Computed values

When an O atom (bonded to 3 In; 3.36 Å from the defect) at interstitial H (charge -1; as a hydroxyl; nearest metals Ga at 2.3 Å, In at 2.8 Å, In at 2.9 Å, In at 3.2 Å and In at 3.3 Å) in amorphous InGaZnO4 is calculated with LAK on r²SCAN geometries (remark: such values missed their lab check; a learned potential made the glass; it may ionize in a larger cell; metals trap two of the electrons, and in HSE06 such forms are almost never as stable as charge +1), the ¹⁷O C_Q is 4.22 MHz.